DFT results

Compound, Space group, Theory, Bulk modulus B [GPa]
monoclinic As2SSe2, "C2/m, #12", r2SCAN+rVV10, 25